formula  symmetry  case  theory  remark  result
Al(CH3O)Cl2 surface species on an Al3Ta(110) slab with aluminum termination  -  -  detailed balance with unit sticking on rev-vdW-DF2  this method missed its lab check on binding energies  log10 k_des(200 °C) in s⁻¹ -11.6; log10 k_des(300 °C) in s⁻¹ -6.5; log10 k_des(400 °C) in s⁻¹ -3.0
ScF3(s)  Pm-3m  etch reaction ScF3(s) + 3 HCOOH(g) → Sc(HCOO)3(g) + 3 HF(g)  rev-vdW-DF2//r²SCAN+rVV10  only r2SCAN+rVV10 has a lab check's verdict  energy change of the overall reaction per etched atom 3.12 eV
tungsten silicide  I4/mmm  randomly placed P atoms on Si sites, 12.2 defects per 100 lattice sites, i.e. 18% of the Si sublattice  PBEsol  -  volumetric mass density 10.0 g/cc; volume change relative to the perfect crystal with the same number of lattice sites (uncertainty at least 0.5 percentage points) -0.2 %
In-Ga-Zn oxide (amorphous, 1:3:2 metal atomic ratio)  -  O atom (neighbours Ga at 1.86 Å (which has 4 O), Zn at 1.94 Å (4 O), In at 2.14 Å (5 O)), no defects, quench #5  r2SCAN  not checked against measurements; a learned potential made the glass  initial-state ΔBE(O 1s) vs. the O mean in the defect-free film -0.23 eV
amorphous InGaZnO4 of low density (5.53 g/cm³)  -  In atom (bonded to 5 O; 3.81 Å from the defect) at interstitial H (charge -1; as H on metal; nearest metals In at 1.9 Å, In at 2.0 Å, In at 3.6 Å, In at 3.7 Å and In at 3.7 Å)  HSE06 on r²SCAN geometries  such values missed their lab check, which had only other elements; a learned potential made the glass; usually not the lowest form at this charge  ¹¹⁵In quadrupole coupling C_Q (eQV_zz/h) 158 MHz
non-crystalline Ga2O3  -  O atom (bonded to 3 Ga; 2.95 Å from the defect) at an O vacancy (charge 0; the missing O was bonded to 3 Ga; nearest metals Ga at 1.5 Å, Ga at 1.6 Å, Ga at 2.2 Å, Ga at 3.4 Å and Ga at 3.5 Å)  r2SCAN  such values missed their lab check; a learned potential made the glass  NQCC C_Q for ¹⁷O 5.87 MHz; quadrupole asymmetry parameter η 0.26
gaseous CaCl2⁺  -  doublet, cation of: calcium dichloride  ωB97X-D3(BJ)  -  E_ZPE 0.055 eV
IrBi2  P21/c  structure optimized with r2SCAN, axes chosen so that c > a > b  HSE06  without dispersion, so weakly bound layers or chains may lie too far apart; its Fermi surface is small, so slight doping could change this greatly  ratio λ/⟨σ⟩ of mean free path to direction-averaged conductivity (constant λ) 298 ×10⁻¹⁶ Ω m²